1. the gas-phase reaction Al(NMe2)3 → AlH(NMe2)2 + MeN=CH2: CCSD(T)//PBE0-D3(BJ) (remark: not checked against measurements) reaction enthalpy at 298 K 164.9 kJ/mol
2. Al2O3, recoiling Al atom, corundum structure, bonded to 6 O, 190-atom cell at 0 K, kicked about 3° off [10-10], 37° from pointing at a bonded neighbour, on a line that passes 0.6 Å from the Al atom 2.7 Å ahead: r²SCAN molecular dynamics greatest kinetic energy of any other atom (after a recoil of 42.8 eV) 13.5 eV, greatest kinetic energy of any other atom (after a recoil of 51.4 eV) 17.9 eV, greatest kinetic energy of any other atom (after a recoil of 61.6 eV) 23.4 eV, greatest kinetic energy of any other atom (after a recoil of 74 eV) 30.1 eV, greatest kinetic energy of any other atom (after a recoil of 81 eV) 33.8 eV, greatest kinetic energy of any other atom (after a recoil of 88.7 eV) 37.7 eV
3. planar-constrained hexagonal h-ZnO with 25% of the cations replaced by Ca, zero pressure, one Zn36Ca12O48 SQS: GGA-PBEsol (remark: not checked against measurements) lattice constant a 3.533 Å, lattice constant c 4.570 Å
4. Y5Si3 (P6_3/mcm, no. 193), structure optimized with r2SCAN: LAK ballistic conductance per area (across the (0001) plane) 0.197 ×10¹⁵ S/m², ballistic conductance per area (across the (10-10) plane) 0.159 ×10¹⁵ S/m², ballistic conductance per area (across the (11-20) plane) 0.159 ×10¹⁵ S/m², ballistic conductance per area (across the (10-11) plane) 0.191 ×10¹⁵ S/m²
5. monoclinic Ga2O3, Te_O center, O site with Ga coordination number 3 and average bond distance 1.91 Å, supercell moment 1 μB for charge +5, 0 μB for charge +4: HSE06 (remark: it has rearranged away from the named sites; one charge is never the lowest (negative U); the same atoms are lower as another defect; an unsure charge correction; from an extrapolated curve; such barriers missed their lab check, and real ones can be far lower) classical capture barrier from the configuration-coordinate curves (electron capture at charge +5) 0.80 eV
6. Ni2Si (Pnma), (111) surface, outer planes as cut: Si/Ni2/Si/Si at depths of 0.0/0.2/0.4/0.6 Å, axes: 5.0 × 3.7 × 7.0 Å: optB88-vdW//rev-vdW-DF2 (remark: not checked against measurements) work function 4.90 eV [observed: Ni2Si (Pnma): work function = 4.9 eV]
7. gaseous AlCl2(NMe3)⁺, singlet, cation of: dichloro(trimethylamine)aluminium: ωB97X-D3(BJ) zero-point energy 3.491 eV
8. Hf atom inserted into amorphous Ru50Ta50, initial guess: largest voids, structure relaxed, mean across sites: r²SCAN (remark: not checked against measurements; a learned potential made the glass; some hops end in hardly any well) solution energy at the easiest hop's saddle (against bulk Hf) 1.98 eV
9. tetragonal (P42/nmc) ZrO2 with Gd on 6.25% of the cation sites, Ge on 3.12% of the cation sites and compensating vacancies on 1.56% of the O sites, stress-free, one quasi-random Zr29Gd2GeO63 cell: LDA (remark: the same calculation in r2SCAN+rVV10 missed its lab check) mean static permittivity (at fixed strain) 32.9, lowest principal static permittivity (at fixed strain) 23.8, middle principal static permittivity (at fixed strain) 35.2, highest principal static permittivity (at fixed strain) 39.5
10. AbA/BcB/CaC-stacked 3-layer WSe2, stacking written from the bottom layer up, anion sites capitalized, field D/ε0 applied normal to the layers, positive toward the top, no relaxation in the field, top vacuum referenced to bottom vacuum after subtracting the applied potential ramp: r²SCAN+rVV10 (remark: not checked against measurements) electrostatic potential step at -2 V/nm -3422.6 mV, electrostatic potential step at -1 V/nm -1758.6 mV, electrostatic potential step at -0.4 V/nm -760.5 mV, electrostatic potential step at 0 V/nm -95.1 mV, electrostatic potential step at 0.4 V/nm 570.3 mV, electrostatic potential step at 1 V/nm 1568.3 mV
11. [CrF3(OH)2(H2O)]²⁻ in aqueous solution, octahedrally coordinated, quartet spin state: ωB97M-V/SMD//B3LYP-D4 with 12 explicit outer waters total intrinsic atomic orbital charge on the outer waters -0.61 e
12. aqueous-phase Ge–Ge cleavage reaction of GeH(GeH3)(OH)-GeH3 (a cluster model for Ge) with HF, 3 more waters included explicitly, 1 mol dm⁻³ etchant, proceeds directly with no adduct: ωB97M-V/C-PCM//B3LYP-D4 (remark: this method missed its lab check; ωB97M-V's barriers for Ge and SiGe are far above those from measured etch rates) Gibbs energy barrier at 25 °C (largest rise from the reactants or any minimum reached first) 145.4 kJ/mol, log10 of the Eyring rate per bond in s⁻¹ (25 °C, 1 mol/L of etchant) -12.7
13. bixbyite In2O3 (Ia-3, no. 206), B_i center, defects of charge +3, ignoring scattering from mobile carriers: r²SCAN + T-matrix and Boltzmann transport (remark: this method missed its lab check on dopants that give free carriers; the defect's scattering is probably a little low) lattice thermal conductivity at 300 K (1e17 defects/cm³) 13.4 W/(m K), lattice thermal conductivity at 300 K (1e18 defects/cm³) 13.4 W/(m K), lattice thermal conductivity at 300 K (1e19 defects/cm³) 12.8 W/(m K), lattice thermal conductivity at 300 K (1e20 defects/cm³) 9.80 W/(m K)
14. clean copper (111) surface, ordered monolayer of the carboxylic acid C11H5F17O2 (R-COOH → RCOO* + ½ H2, R = 1H,1H,2H,2H-perfluorodecyl), coverage 2.6 molecules nm⁻², 1 per surface cell: optB88-vdW on rev-vdW-DF2 geometries (remark: not checked against measurements) reaction energy per molecule (from the uncoated surface and the gas, negative if favourable) -1.55 eV
15. gas-phase reaction RuHF2 → RuF + HF: PBE0-D3(BJ) (remark: not checked against measurements; spin-orbit coupling is treated only roughly) reaction enthalpy at 298 K 191.7 kJ/mol, reaction entropy at 298 K and 1 bar 119 J/(mol K)
16. gaseous BeF2, name: beryllium difluoride: ωB97M-V without VV10//ωB97X-D3(BJ) (remark: not checked against measurements) mean static electronic polarizability 2.06 Å³